Computed values

Compound & Space group & Case & Theory & net spin moment [μ_B/atom] \\
\hline
Cu$_{5}$Pt$_{4}$Co$_{3}$ & P3m1 & in the unit cell of Co$_{3}$Ag$_{4}$Cu$_{5}$ & rVV10 & 0.47 \\
GdCsS$_{2}$ & R$\bar{3}$m & - & DFT (r2SCAN) & 1.75 \\
NiRhPdGa & F-43m & - & OFR2 & 0.23 \\
Cr$_{2}$Ti$_{2}$CN$_{3}$ & Cmm2 & +1.5% [001] uniaxial strain & DFT (PBEsol) & 0.00 \\
Al$_{4}$Ag$_{2}$CoTa & P4/mmm & - & DFT (LDA) & 0.14 \\
CoNi4 & I4/m & +3% shear strain between [110] and [001] & DFT (PBEsol) & 0.83 \\
Ni$_{3}$Co$_{4}$Pt & Pmm2 & - & DFT (PBEsol) & 1.12 \\
FeSCl & C2/m & - & DFT (LDA) & 0.36 \\